First-principles data

crystal, symmetry, functional, remark, result
rhombohedral Cr2Se3, -, WC, doubtful, density of states within about 0.2 eV of the Fermi level 0.185 states/eV per atom; spin polarisation near the Fermi level 98.43 %
intermetallic IrAg, "Cmmm, no. 65", WC, -, density of states within about 0.2 eV of the Fermi level 1.117 states/eV per atom; mean Fermi velocity 3.705 10⁵ m/s